Simulation summary

| formula | space group | case | functional | remark | result | experiment |
|---|---|---|---|---|---|---|
| lonsdaleite (C) | - | (10-11) slab, 8.7 Å thick hydrogen-passivated film | r²SCAN | - | calculated energy band gap 2.88 eV | bulk C (diamond, Fd-3m): band gap = 5.4 eV (300 K) |
| Zn2PI | R3m | sheet, 1 layer | PBE+D3(BJ) | - | formation energy from the elements -0.28 eV atom⁻¹ | - |
| Al6C3SeS2 | - | (10-10) slab, film thickness ca. 10 Å, Miller–Bravais indices {11-20} in the hexagonal parent, Ga substitution at the outermost Al positions | PBEsol | - | electron affinity 3.59 eV | - |
| MoP | P-6m2 | (11-20) surface, 6.4 Å film | rev-vdW-DF2 | doubtful: it includes the strain energy of another functional's geometry | surface energy γ 2.67 J/m^2 | - |
| PtCuSn2 | P-3m1, trigonal | - | LDA | - | lattice parameter a 4.094 Å; unit cell dimension c 5.176 Å; mass density 10.96 g/cm3; mean nearest-neighbour distance 2.636 Å; minimum nearest-neighbour distance 2.588 Å | - |
| SiO2 | - | (001) slab, with a thickness of about 9 Å | LDA | - | electron affinity 4.53 eV | - |
| ZnAl6SiN8 | Pm | neutral N vacancy (site 6 of 6), 32-atom cell | PBE | - | mean radial displacement of the defect's first coordination shell (positive outward) -0.008 Å; displacement d_max of the most displaced host atom 0.079 Å | - |
| Co2Al3 | C2/m, monoclinic | - | PBE | doubtful: it includes the strain energy of another functional's geometry | formation energy from the elements -0.37 eV atom⁻¹ | - |
| ε-MoO3 | - | F(O) (site 2 of 3), F doping level: 4.17% | rVV10 | doubtful: the moment doesn't fit the electron count, so bands are partly filled on this k-mesh | calculated occupied-unoccupied gap 0.000 eV | - |
| HfPt3Se4Te4 | P3m1, trigonal | 2D slab, 2 ML | rev-vdW-DF2 | - | calculated energy band gap 0.00 eV | - |
| SnGe | P63mc, hexagonal | - | PET-OMAD-S (machine-learned potential) | - | average volume per atom 28.5 A^3/atom | - |
| InGa3Te2SeS | - | 2D slab | r²SCAN | - | alloy formation energy referenced to the corresponding In4Te2SeS and Ga4Te2SeS sheets 20.46 meV/atom | - |
| WMoN2 | P3m1, trigonal | neutral V(W) (site 1 of 2), 32-atom supercell, referenced to the pure elements | r²SCAN | - | formation enthalpy -0.24 eV | - |
| ScAlO3 | R-3c, rhombohedral | - | PBE | - | ⟨ε_∞⟩ 4.590; orientationally averaged refractive index in the long-wavelength limit 2.142; birefringence (n_e − n_o) -0.089 | - |
| CaH2(1 1 0) | Fm-3m, cubic | film 11.4 angstroms in thickness | LDA | - | electron affinity 2.66 eV | - |
| TiSi(1 0 0) | Cmmm, orthorhombic | film 9.0 angstroms in thickness | PBE | - | density of electronic states g(E) within roughly 0.2 eV on either side of the Fermi level 0.769 states/eV per atom | - |